Simulation summary

Q: What does HSE06 give for an O vacancy with added 2 H near the interface of orthorhombic HfO2(100) on amorphous SiO2 (0.7 Å into the orthorhombic HfO2 from interface 1) (remark: one site in one model; the passivant doesn't stay bonded at the defect; its depth differs with its charge)?
A: The net spin polarization N↑ − N↓ in charge state +3 is 1 μB and the highest Hirshfeld atomic spin density, on Hf, q = +3 is 0.34 μB.

Task: estimate the PBEsol with a finer k-mesh on r2SCAN+rVV10 geometries result for the TiN/Al0.67Sc0.33N/TiN stack in short circuit ((0001)-oriented wurtzite film, Ti-terminated (111) electrodes) (8 cation planes thick, ordered alloy with zigzag chains of the rarer cation, rock-salt TiN strained to fit the film, single domain, with 1/3 F added for each outermost cation at its top interface) (remark: not checked against measurements; the electrode is strained by up to 5.6%; an interface reacted).
Answer: energy asymmetry between the polar states, E(Pup) − E(P_down) -0.46 J/m2

Q: What does r²SCAN give for Mg on Hf's site next to interstitial Cu in monoclinic HfO2 in P21/c (charge -1)?
A: The Bader charge of one O atom 3.1 Å from the defect center (higher value of the 2 types at that distance) is -1.31 e, the net atomic charge from Bader analysis for one Hf atom 3.1 Å from the center of the defect is 2.63 e, the net atomic charge from Bader analysis for one Hf atom 3.3 Å from the center of the defect is 2.64 e, the net atomic charge from Bader analysis for one Hf atom 3.5 Å from the center of the defect is 2.63 e, the net atomic charge from Bader analysis for one O atom 3.7 Å from the center of the defect is -1.37 e and the net atomic charge from Bader analysis for one Hf atom 3.8 Å from the center of the defect is 2.61 e.

Q: What does r2SCAN+rVV10 give for the etch step (*O)3Si(OH) + H2O(g) → (*O)2Si(OH)2 + *OH (H2O breaking the Si-O back bond) on α-cristobalite SiO2(101) with 4.9 × 10¹⁴ NH2 cm⁻² (1.63 nm² cell) (remark: the surface is metastable, as it has a lower form; charges from the smooth valence density)?
A: The Bader effective charge of the reacting Si atom at the reaction's saddle point is 3.24 e and the Bader effective charge of the reacting H atom at the reaction's saddle point is 0.64 e.